Simulation summary

ZnAlNO (Pmc2₁), As on the O site (AsO), 1 out of 8 by r2SCAN => total spin moment per cell 1 μB, largest atomic spin magnetic moment 0.306 μB
Co3Ir3Cu2Al6 (Pm) by r2SCAN (remark: doubtful) => volume 13 A^3/atom